transition-state theory on rev-vdW-DF2//r2SCAN+rVV10 run on Cu2O(100) with 5.6 bridging OH per 100 Å² (model for the native oxide on copper), reaction O-H* + Zr(NMe2)4 → O-Zr(NMe2)3* + HNMe2 (Zr(NMe2)4 = tetrakis(dimethylamido)zirconium), lateral cell area 1.43 nm², under 10 Pa of gas (remark: this method missed its lab check on sticking probabilities; a higher saddle may lie on the way; an upper limit; includes a rearrangement of the surface; no saddle was found) finished: log10 of the net rate per site in s⁻¹ at 150 °C, ignoring competing reactions = 4.2, log10 of the net rate per site in s⁻¹ at 250 °C, ignoring competing reactions = 4.1, log10 of the net rate per site in s⁻¹ at 350 °C, ignoring competing reactions = 4.1, log10 of the net rate per site in s⁻¹ at 450 °C, ignoring competing reactions = 4.1
B3LYP-D4/C-PCM run on fourth transition state in the aqueous cleavage of the Si-N bond of SiH(NH2)2-NHSiH3 (a cluster model of hydrogen-rich nitride or polysilazane) by HF, 3 further explicit waters, etchant at 1 mol/L, associative path; at this point: H transfer finished: d(Si–N) for the bond to the leaving group = 1.924 Å, imaginary-mode frequency νi (magnitude) = 605 1/cm
HSE06 on r2SCAN geometries run on amorphous In-Zn-O with In:Zn = 1:2, In atom (bonded to 4 O; to 6 O without the defect; 2.64 Å from the defect) at an O vacancy holding two H (charge 0; as two H on metals; the missing O was bonded to 4 In; nearest metals In at 2.3 Å, In at 2.6 Å, In at 2.6 Å, In at 2.8 Å and Zn at 3.0 Å) (remark: such values missed their lab check, which had only other elements; a learned potential made the glass) finished: ¹¹⁵In quadrupolar coupling constant C_Q = 251 MHz
r2SCAN ΔSCF on HSE06 geometries run on amorphous Al2O3/amorphous In3GaZn2O8 heterostructure, Zn atom (bonded to 3 O at 1.94 to 2.00 Å and 1 In at 2.75 Å; 2.1 Å from the defect's centre; 1.5 Å into the amorphous In3GaZn2O8 from the interface) at an O vacancy with added 2 H (charge +2; 2.0 Å into the amorphous In3GaZn2O8 from the interface) in a stack (remark: atoms' shifts narrowly missed their lab check; one small model of the interface; includes a wider rearrangement of the stack; the passivant doesn't stay bonded at the defect) finished: Zn 2p CLS vs. the same atom with the defect absent = 0.50 eV
ωB97M-V without VV10//ωB97X-D3(BJ) run on gaseous GaH2Et, name: ethyldihydridogallium finished: electric dipole moment = 0.75 D
r2SCAN + T-matrix and Boltzmann transport run on beta-carborundum, point defect Nb_C, RTA at 300 K, 1×10²⁰ cm⁻³ defects in the +1 charge state, Nb displaced from the lattice site on relaxation, without phonon–carrier scattering (remark: this method missed its lab check on dopants that give free carriers; the defect's scattering is probably a little low; may not be converged in the phonon mesh) finished: upper cutoff frequency for 50% of the cumulative phonon thermal conductivity = 1.9 THz, cutoff phonon mean free path for 50% accumulation of κ_lat = 3400 nm
rev-vdW-DF2//r2SCAN+rVV10 run on Si(001)-(2×1) with all other surface sites capped by H, reaction Ge2H6(g) → Ge2H5* + H* (dissociative adsorption) at neighbouring atoms of two dimers in one row (bare Si and bare Si), cell cross-section 2.36 nm² parallel to the surface (remark: r2SCAN+rVV10 missed its lab check on barriers; the saddle may be that of another motion) finished: activation energy from the adsorbed state = -0.12 eV, saddle-point energy relative to the separated reactants = -0.57 eV, energy barrier of the reverse step = 2.15 eV, overall reaction barrier, maximum energy rise from any state to a subsequent state = 0.00 eV
r2SCAN+rVV10 run on adsorbate-free monoclinic HfO2(-111), gain peak (mostly the rock of CH3 bonded to N; the 3rd highest in wavenumber of 3 such) in the infrared difference spectrum (after less before, reacting groups only, field normal to the surface, 20 cm-1 line width) of the step SiMe3(NMe2) → SiMe3* + NMe2*, cell covering 1.3 square nanometres (remark: such values missed their lab check in r2SCAN+rVV10; the product may have lower forms) finished: harmonic vibrational frequency = 1041 1/cm
RPBE ΔSCF on r2SCAN+rVV10 geometries run on Ir(111) slab with a p(2×2) array of O adatoms in threefold fcc positions (¼ monolayer), surface Ir atom (bonded to 9 Ir, and to Cl of the adsorbate; 1.2 Å below the adsorbate-free surface's top heavy atom; one of 2 alike) beside intact adsorbed TiCl4, adsorbed at an areal density of 0.98/nm² (remark: its lab check passed, but had no case like this) finished: Ir 4f7/2 BE (vs. EF, one-point calibration to experiment) = 60.49 eV, Ir 4f7/2 core-level shift with respect to the substrate line = -0.32 eV
harmonic transition-state theory on rev-vdW-DF2 run on the reaction AlH3(N(CH3)3)* → AlH3* + N(CH3)3* on Al/Ni-terminated NiAl(110) (remark: this method missed its lab check on barriers; only an estimate, as no saddle converged) finished: log₁₀ of the forward rate constant kf (s⁻¹) at 200 °C = 6.3, log₁₀ of the forward rate constant kf (s⁻¹) at 300 °C = 7.8, log₁₀ of the forward rate constant kf (s⁻¹) at 400 °C = 8.8, log10 of the reverse rate constant in s⁻¹ at 300 °C, per site at unit coverages = 9.7, log10 of the reaction probability per incident gas molecule at 300 °C = 0.0
PBEsol ΔSCF on r2SCAN+rVV10 geometries run on TiN(111) slab capped by a complete O plane in place of the next N plane, with one O–H bond per three capping O atoms, F atom (in HF, which has no bond to the surface; bonded to H; donating an H bond to O) of reacted hexafluorobutadiene (split into C4HF5 (with H from the slab, with no bond to the surface) and HF (with H from the slab, with no bond to the surface)), adsorbed at an areal density of 1.08/nm² (remark: not checked against measurements; an idealized termination; other products may be lower) finished: F 1s BE shift (adsorbate-free surface's work function added, ref. C-bound F in C4F6 gas, 1.35 Å from its non-H neighbor) = -4.89 eV
RPBE on r2SCAN geometries run on elemental ruthenium in P63/mmc, Mo replacing Ru at the I1 fault, (0001) plane, (remark: not checked against measurements; the reference site may not be converged) finished: ΔE_seg (site adjacent to the fault plane, nearest position, negative = segregation favored) = -0.023 eV
ωB97X-D3(BJ) run on reactant adduct in the vapor-phase ligand-exchange step SiF4 + AlCl3 → SiClF3 + AlCl2F, singlet spin state finished: Si-F bond length (bond that breaks during the reaction) = 1.62 Å, MBO(Si–F) for the bond broken during the reaction = 0.95, Al-Cl bond length (bond that breaks during the reaction) = 2.10 Å, MBO(Al–Cl) for the bond broken during the reaction = 1.15, r_Si–Cl (bond formed during the reaction) = 3.38 Å, Si–Cl Mayer BO (bond made in the reaction) = 0.07
PBE0-D4//rev-vdW-DF2 run on Ti(C5H5)2Cl2 (solid), molecular crystal, P-1 symmetry, primitive-cell Z = 4, hypothetical structure with the Zr analogue as template (remark: the same calculation in rev-vdW-DF2 missed its lab check on differences between like compounds) finished: electronic energy change on sublimation (no vibrational terms) = 106.7 kJ/mol, Δ_subH at 298 K = 101.6 kJ/mol, van der Waals (D4) contribution to the static-lattice sublimation energy = 88.6 kJ/mol
PBE0-D3(BJ)//ωB97X-D3(BJ) run on gas-phase dissociative ionization e⁻ + SnMe3(CH2tBu) → SnMe3⁺ + CH2tBu + 2 e⁻ (remark: not checked against measurements) finished: reaction threshold energy from thermochemistry at 0 K = 9.06 eV
HSE06 on r2SCAN+rVV10 geometries run on a free-standing (001) film of 6 cation layers cut from monoclinic (P21/c) ZrO2, with 2 NH3 taken up on each face per 27 Å² cell (remark: not checked against measurements) finished: specific surface energy (mean of both faces, relative to the crystal and free NH3 at 0 K) = 0.49 J/m², relative energy ΔE taking the bulk m-phase (P21/c) and isolated NH3 at 0 K as zero = 136.0 meV per cation, E_ads per NH3 on the clean slab (negative if exothermic) = -0.829 eV